DFT results

Calculations on Rb2Au2P2S6 (C2/m) with r2SCAN+rVV10 yield an energy above the convex hull of 0.0 meV per atom, a crystal binding energy relative to isolated atoms of 3.61 eV atom⁻¹, a density ρ of 4.55 g/cm³ and a ΔEf with SOC of -0.700 eV atom⁻¹. With r²SCAN, we obtain for Ni3Cu3Al2 (Pmmm) an enthalpy of formation of -0.34 eV atom⁻¹. With r²SCAN, we obtain for RbNa2Pu2O7 (Cmcm) a volume magnetization μ0M of 0.32 T. Calculations on TiNbSn4 (I4/mcm) with r²SCAN yield a 400–700 nm absorption cross section per volume of a sphere in water in the small-particle limit of 12 μm²/μm³ and a 700–1350 nm absorption cross section per volume of a sphere in water in the small-particle limit of 5.3 μm²/μm³. Calculations on FeZn8 (I4/mmm) with r²SCAN yield a largest sphere-integrated spin magnetic moment of 2.59 Bohr magnetons. With r2SCAN+rVV10, we obtain for C12H4B2Br2Cl4 (C2/c) an elastic modulus c11 of 28.9 GPa, an elastic modulus c12 of 5.4 GPa, an elastic modulus c13 of 9.9 GPa, an elastic modulus c22 of 18.3 GPa, an elastic modulus c23 of 8.0 GPa and an elastic modulus c33 of 20.4 GPa. Calculations on K4NaF6 (R-3c) with r²SCAN yield a N(EF) of 0.93 per eV per atom. Calculations on ZrPt2 (Pnma) with r²SCAN yield a principal EFG component Vzz at the Zr site of -3.48 ×10²¹ V/m², a (Vxx − Vyy)/Vzz at the Zr site of 0.85, a Zr quadrupolar coupling constant CQ (absolute value) of 14.8 MHz and a highest ν_NQR(Zr) of 4.01 MHz. With r2SCAN+U, we obtain for VSe2O6 (P4cc) a bulk modulus B of 39 GPa. Calculations on Th3Sb4 (I-43d) with r2SCAN+rVV10 shifted to the HSE06 gap yield a coefficient of direct absorption for 589 nm light of 40 per μm and a theoretical maximum power conversion efficiency of a 0.5 μm thick solar cell from direct absorption of 2.4 %. With r²SCAN, we obtain for LaYGa2 (Fm-3m) a minimum lanthanum–gallium bond distance d_min of 3.18 Å and a minimum yttrium–gallium bond distance d_min of 3.18 Å. With r2SCAN + SOC, we obtain for AuSbS2 (R-3m) an energy separation of the spin-split valence bands of 0.00 meV, a spin-splitting parameter α of the valence band of 0.00 eV Å, a conduction-electron spin splitting of 0.00 meV and a linear spin-splitting coefficient of the conduction band of 0.00 eV Å. Calculations on YZr (Cmcm) with r²SCAN yield a real part of the dielectric constant at a wavelength of 633 nm of -1.7 and an imaginary relative permittivity (2nk) at 633 nm of 29. Calculations on SrAgGa (Pnma) with r²SCAN yield a principal EFG component Vzz at the Ga site of 3.96 ×10²¹ V/m², a (Vxx − Vyy)/Vzz at the Ga site of 0.09, a Ga quadrupolar coupling constant CQ (absolute value) of 16.4 MHz and a highest ν_NQR(Ga) of 8.20 MHz. Calculations on SrBiSbO6 (P-31c) with r²SCAN yield an average Bader volume per Sr atom of 18.0 Å3, an average Bader volume per Bi atom of 12.8 Å3, an average Bader volume per Sb atom of 9.1 Å3 and an average Bader volume per O atom of 16.2 Å3. Calculations on Bi14WO24 (P1) with HSE yield a calculated bandgap energy of 3.80 eV.